[LDA] aluminum sulfide (AlS2) (P-1, #2), keeping the GaS2 lattice: theoretical minimum direct band gap = 1.332 eV